Simulation summary

At the HSE06 level, Cs2Ga2Br5Cl (P1) (remark: doubtful: it includes the strain energy of another functional's geometry) shows a ΔH_mix relative to CsGaCl₃ (P1̄) and CsGaBr₃ (P1̄) of 0.791 meV per atom.